Within transition-state theory on RPBE//r2SCAN+rVV10, the etch step (*O)3SiF + HF(g) → (*O)2SiF2 + *OH (HF breaking the Si-O back bond) on amorphous SiO2 with 4.1 F per nm² (at the Si that starts bonded to F at 1.56, O at 1.61, O at 1.62 and O at 1.64 Å, whose 1.64 Å bond breaks, 1.45 nm² cell) (remark: r2SCAN+rVV10 missed its lab check on barriers; one patch of a glass that a learned potential made; one site of one small amorphous model; the surface is metastable, as it has a lower form) is found to have a log base 10 of the number of barrier crossings per second per open site from the gas at 25 °C and 1 Torr of -18.3, a log base 10 of the number of barrier crossings per second per open site from the gas at 250 °C and 1 Torr of -9.4 and a log base 10 of the number of barrier crossings per second per open site from the gas at 600 °C and 1 Torr of -4.6.